DFT results

HSE06-D3(BJ)//r2SCAN+rVV10 run on Si(100)-(2×1), with one H on each dimer atom, etch step (*Si)2SiF2 + HCl(g) → (*Si)SiClF2 + *SiH (HCl breaking the Si-Si back bond; once the site has reacted with 1 HF), 1.18 nm² cell (remark: not checked against measurements) finished: adsorption energy before reaction (negative if bound) = -0.24 eV, reaction energy (from the separated reactants to the product) = -0.65 eV
rev-vdW-DF2//r2SCAN+rVV10 run on α-cristobalite SiO2(101) with 4.9 single silanols per nm², reaction O-AlMe2* + H → O-AlMe* + CH4 (ligand's removal by a hydrogen atom; following O-H* + AlMe3 → O-AlMe2* + CH4; the grafted Al is bonded to one O and one OH of the surface), 1.63 nm² cell (remark: not checked against measurements) finished: adsorption energy before reaction (negative if bound) = -0.10 eV, reaction energy (from the separated reactants to the separated products) = -1.12 eV, reaction energy (from the separated reactants to the adsorbed products, before desorption) = -1.31 eV, desorption energy of the gaseous product = 0.19 eV